Computed values

crystal & method & remark & formation energy of the neutral defect, referenced to bcc Mo and bcc W [eV] \\
\hline
Mo on W's site in free-standing monolayer WSe2 (2H) under 2% biaxial compression & r²SCAN+rVV10 & not checked against measurements & -0.43 \\